First-principles data

At the revPBE level, a neutral N vacancy in Ti4C3N [R-3m] (32-atom cell) shows a N(E) within ~0.4 eV of EF of 0.237 states/eV per atom.
According to DFT-PBE, the Nb_V defect in orthorhombic Ti2TaVSi4 [No. 25] (1/4 substitution) has a N(E) within ~0.4 eV of EF of 0.568 states/eV per atom.
According to DFT-PBEsol, the Cr_Mo defect in hexagonal WMo2C3 [No. 187] (1/8 substitution) has a N(E) within ~0.4 eV of EF of 0.226 states/eV per atom.
According to DFT-PBE, the Ti_Mo^0 defect in monoclinic TiNbMo2 [No. 12] (simulation box of 32 atoms) has a N(E) within ~0.4 eV of EF of 1.076 states/eV per atom.
According to DFT (LDA), monoclinic Hf3S3Te2Se [No. 12] has a N(E) within ~0.4 eV of EF of 0.233 states/eV per atom.
According to LDA+SOC, monoclinic ordered TiSnS2.5Te1.5 [No. 6] (remark: doubtful: the average over energy may be far from the value at the Fermi level itself, and can even change the other way) has a N(E) within ~0.4 eV of EF of 0.389 states/eV per atom.
According to DFT (r2SCAN), fluorite PaO2 has a N(E) within ~0.4 eV of EF of 0.904 states/eV per atom.
At the DFT-PBEsol level, the V_Nb^0 defect in cubic ordered Ta0.5Nb0.5Mn2 [No. 216] (simulation box of 24 atoms) shows a N(E) within ~0.4 eV of EF of 1.392 states/eV per atom and a largest single-site spin moment (m_max) of 0.001 Bohr magnetons.
According to DFT-PBE, the Ge_Al defect (next to 6 Al, 2 Cu, 2 Mo and 2 W) in tetragonal WMoCuAl5 [No. 123] (dopant: Ge, 5%) has a N(E) within ~0.4 eV of EF of 0.205 states/eV per atom.
At the DFT (LDA) level, the V_As^0 defect (next to 3 Ga and 1 In) in rhombohedral ordered In0.5Ga0.5As0.75Sb0.25 [No. 160] (simulation box of 32 atoms) (remark: doubtful) shows a N(E) within ~0.4 eV of EF of 0.134 states/eV per atom.
According to DFT-PBEsol, the Ti_Zr^0 defect (site 2 of 2) in monoclinic ordered Hf0.25Zr0.5Ti0.25Si [No. 6] (simulation box of 32 atoms) has a N(E) within ~0.4 eV of EF of 0.345 states/eV per atom.
According to vdW-DF-cx, tetragonal HfC [No. 139] (with +0.5% equibiaxial strain applied parallel to (001)) (remark: doubtful) has a N(E) within ~0.4 eV of EF of 0.141 states/eV per atom.
At the AM05 level, orthorhombic ordered Mg0.5Cd0.5Se0.25Te0.75 [No. 47] shows a N(E) within ~0.4 eV of EF of 0.165 states/eV per atom.
According to GFN1-xTB (tight binding), NbWSe4 [Pmma] has a N(E) within ~0.4 eV of EF of 0.640 states/eV per atom.
According to WC, rhombohedral CaAg [No. 166] has a N(E) within ~0.4 eV of EF of 0.681 states/eV per atom.
At the DFT (LDA) level, the Ge_Si^0 defect in tetragonal ordered HfVGe0.5Si0.5 [No. 99] (simulation box of 24 atoms) shows a N(E) within ~0.4 eV of EF of 0.460 states/eV per atom.
At the DFT (r2SCAN) level, tetragonal RuRh [No. 123] shows a N(E) within ~0.4 eV of EF of 1.060 states/eV per atom, a GH of 194.9 GPa, a polycrystalline Young's modulus (Hill) of 483.6 GPa, a Poisson's ratio (Voigt–Reuss–Hill average) of 0.241, a speed of sound (longitudinal, polycrystalline) of 6.771 km/s and a transverse wave speed cT in a polycrystalline solid of 3.956 km/s.
At the DFT-PBE level, trigonal Ge2SbAuTe5 [No. 156] shows a N(E) within ~0.4 eV of EF of 0.514 states/eV per atom.
At the DFT-PBE level, Cu shows a N(E) within ~0.4 eV of EF of 0.323 states/eV per atom, an isotropically averaged Drude plasma energy of 8.914 eV and a mean ρ0 × λ over crystal directions of 6.782 10⁻¹⁶ Ω m². Measurements on it find a plasma energy of 9.04 eV (unscreened Drude value).
At the DFT-PBE level, trigonal AlVC2 [No. 156] (with +2% equibiaxial strain parallel to (0001) in the ordered crystal's frame) shows a N(E) within ~0.4 eV of EF of 0.351 states/eV per atom.
At the DFT (LDA) level, the V_Cd^0 defect in rhombohedral PbCdTe2 [No. 166] (simulation box of 28 atoms) (remark: doubtful) shows a N(E) within ~0.4 eV of EF of 0.327 states/eV per atom.
At the DFT-PBE level, Pb substituting for As in NbSiAs [P4/nmm] (1 in 8) shows a N(E) within ~0.4 eV of EF of 0.258 states/eV per atom.
At the PBE+D3(BJ) level, the Hf_Ti defect (site 2 of 2) in trigonal LiTi3S6 [No. 164] (1/9 substitution) (remark: doubtful) shows a N(E) within ~0.4 eV of EF of 0.352 states/eV per atom.
According to DFT-PBEsol, the V_Ga^0 defect in A15 Mo3Ga [No. 223] (simulation box of 32 atoms) has a N(E) within ~0.4 eV of EF of 0.470 states/eV per atom.
According to DFT (r2SCAN), a sheet of WTiTe2Se2 has a N(E) within ~0.4 eV of EF of 0.500 states/eV per atom.
According to DFT (r2SCAN), the V_Hf^0 defect in rhombohedral SrHfSb2 [No. 166] (simulation box of 28 atoms) has a N(E) within ~0.4 eV of EF of 0.385 states/eV per atom.
According to DFT (r2SCAN), Si substituting for C in TiZrCN [R3m] (1 in 7) has a N(E) within ~0.4 eV of EF of 0.305 states/eV per atom.
At the DFT-PBE level, tetragonal Pt6ZnAl [No. 123] shows a N(E) within ~0.4 eV of EF of 0.676 states/eV per atom.
According to PBE+rVV10L, SnSi5Ge3C3 [Cm] has a N(E) within ~0.4 eV of EF of 0.103 states/eV per atom.
According to DFT (LDA), a neutral Al interstitial in AgAl [P-6m2] (under +0.8% of biaxial strain in the (0001) plane, 36-atom cell) has a N(E) within ~0.4 eV of EF of 0.284 states/eV per atom.
According to DFT (r2SCAN), tetragonal CaN2 [No. 139] has a N(E) within ~0.4 eV of EF of 0.451 states/eV per atom.
At the DFT (LDA) level, orthorhombic NbMo3Se8 [No. 25] shows a N(E) within ~0.4 eV of EF of 0.277 states/eV per atom.